Calculated properties

## SiHCl3* → SiHCl2* + Cl* on the Si-terminated TaSi2(10-12) surface with 7.9 CH3O/nm² preadsorbed, surface cell area 1.53 nm²
harmonic transition-state theory on rev-vdW-DF2 results
remark: this method missed its lab check on clean surfaces' barriers; the layer has a lower arrangement that the search missed; the surface itself rearranges; counts from the reactant's rearranged layer; the top may be too high, as its layer is in a higher form than the reactant's; the search may have missed a lower arrangement of the layer; may include a further rebuilding of the surface; the barrier may be too low, as DFT didn't follow the whole path
log10 of the reactive sticking probability at 300 °C, assuming no blocking by the layer: -6.3

## bare Ag(111), C atom (in C2H5; bonded to 2 H and C, and to Ag of the surface) of the adsorbed product of the step ZnEt2 → ZnEt* + Et*, coverage 0.87 per nm²
r2SCAN+rVV10 results
remark: the product may have lower forms
r(C-H): 1.09 Å
C-C bond distance: 1.52 Å
interatomic distance of the C-Ag bond (adsorbate to substrate): 2.21 Å
vertical offset Δz from the highest non-H atom of the pre-adsorption surface: 2.3 Å

## the gas-phase ion-pair formation e⁻ + SbH2(NiPr2) → SbH2⁻ + NiPr2⁺ (rearranged) + e⁻
PBE0-D3(BJ)//ωB97X-D3(BJ) results
remark: not checked against measurements
0 K thermochemical threshold energy: 5.22 eV

## Ga2O3 (amorphous), O atom (neighbours Ga at 1.84 Å (which has 4 O), Ga at 1.89 Å (5 O), Ga at 2.13 Å (5 O); 2.47 Å from the defect) at an O vacancy with one H 2.9 Å away (charge -1; as H on metal; the missing O was bonded to 3 Ga; the metals nearest to the vacant site are Ga at 1.3 Å, Ga at 1.6 Å, Ga at 2.6 Å, Ga at 3.5 Å and Ga at 3.5 Å)
LAK on r2SCAN geometries results
remark: such values missed their lab check; a learned potential made the glass; metals trap two of the electrons
oxygen-17 quadrupolar coupling C_Q: -2.80 MHz
asymmetry parameter η of the electric field gradient tensor: 0.86

## surface reaction Ir(cyclo[C(CH2)CHCHCHCH])(cod)(ads) → Ir(cod)(ads) + cyclo[C(CH2)CHCHCHCH](ads) on Ir(211), cod: 1,5-cyclooctadiene
harmonic transition-state theory on r2SCAN+rVV10//rev-vdW-DF2 results
remark: the same calculation in rev-vdW-DF2 missed its lab check on barriers; an adsorbate's ring lies on the surface, and has nearly left its metal
log10 k_fwd (s⁻¹) at 200 °C: 9.0
log10 k_fwd (s⁻¹) at 300 °C: 9.8
log10 k_fwd (s⁻¹) at 400 °C: 10.3

## reaction of F⁻ with SiH3-SiH3 in water breaking the Si-Si bond (cluster model of Si), microsolvated by 4 extra waters, 1 mol/L etchant, associative route
PBE0-D3(BJ)/SMD//B3LYP-D4 results
remark: this method missed its lab check
Gibbs free energy of the reactant complex relative to the separated reactants at 25 °C: 27.6 kJ mol⁻¹
G(TS1) − G(separated reactants) for Si–F formation at 25 °C: 65.5 kJ mol⁻¹
ΔG(INT1, adduct) at 25 °C relative to separated reactants: 51.5 kJ mol⁻¹
ΔG of the second intermediate vs. separated reactants (bond broken, new group bound to the center, 25 °C): 86.2 kJ mol⁻¹
free-energy change for forming the third intermediate (cleaved bond, new group at the reaction centre) from the separated reactants at 25 °C: 83.0 kJ mol⁻¹
G_rel of the 4th TS (H transfer, 25 °C, zero at separated reactants): 83.2 kJ mol⁻¹

## gas-phase dissociative electron attachment e⁻ + Si(SiMe3)Cl3 → Si(SiMe3)Cl2 + Cl⁻
CCSD(T)//ωB97X-D3(BJ) results
remark: not checked against measurements
0 K thermochemical threshold energy: 1.10 eV

## tetragonal P4mm BaTiO3(001) ferroelectric capacitor with V(001) electrodes under short-circuit boundary conditions, 17 cation planes thick, ending in BaO, bcc V strained to fit the film, started as one domain, polarity named as it started, at the interface that the polarization points away from
r2SCAN+rVV10 results
remark: not checked against measurements; the electrode is strained by up to 5.9%; the film split into two opposed domains, so its polarization and field are only means
interface distance d from the film's terminal cations to the electrode's first atomic layer: 2.59 Å
Δz_buckling (first electrode layer): 0.56 Å
electrode Bader charge (half nearest the interface): 2.21 e/nm²
average Bader charge of the film's outermost O atoms: -1.30 e
z(outermost O) − z(outermost cations) in the film (z pointing outward): 0.51 Å